crystal, symmetry, functional, magnetic moment per atom [μB per atom]
Cu2Fe3Nb(PO4)6, No. 1, r²SCAN+U, 0.14
Zn2MnNbO6, P1, r²SCAN+U, 0.00
TaCoRuGa, No. 216, DFT (r2SCAN), 0.00
Ca3Fe4Si4, No. 217, DFT (r2SCAN), 0.00
Tl2PbNiF6, No. 59, r²SCAN+U, 0.00
VMo2CoP4, No. 164, DFT (r2SCAN), 0.00
RbPaBr5, No. 15, r²SCAN+rVV10, 0.00
LiTl3Co2Cl8, No. 164, r²SCAN+U+rVV10, 0.00
Ni3Rh3Ga, No. 148, DFT (r2SCAN), 0.53
BaY2CoO5, No. 62, r²SCAN+U, 0.00
Ta6Mo5Cr, No. 71, DFT (r2SCAN), 0.00
Na4AlCr3O8, No. 166, r²SCAN+U, 0.00
Hf3RuCu2, No. 123, DFT (r2SCAN), 0.00
Ti3VS4, No. 10, DFT (r2SCAN), 0.11
KMnIrO6, P312, DFT (r2SCAN), 0.00
Sc6AlBi2, No. 189, DFT (r2SCAN), 0.63
La4Co3RuO12, No. 2, r²SCAN+U, 0.45
HfMnCo2, No. 225, DFT (r2SCAN), 1.28
L12 Fe3Ni, Pm-3m, DFT (r2SCAN), 2.29
La6FeNi2, No. 14, DFT (r2SCAN), 0.00
CaCoGa2, No. 166, DFT (r2SCAN), 0.00
BaCeAgS3, No. 63, r²SCAN+rVV10, 0.00
Ti2MnAl, No. 123, DFT (r2SCAN), 0.00
Ca3Co2Ge4, No. 12, DFT (r2SCAN), 0.00